Simulation summary

[r2SCAN on r2SCAN+rVV10 geometries] uncovered (111) face of iridium, surface Ir atom (bonded to 9 Ir, and to Ti of the adsorbate; level with the adsorbate-free surface's top heavy atom) beside intact adsorbed TiF4, 0.98 nm⁻² coverage: ground-state Bader charge of Ir = -0.39 e, Bader charge on Ir in the core-hole state, including the charge of the hole = -0.51 e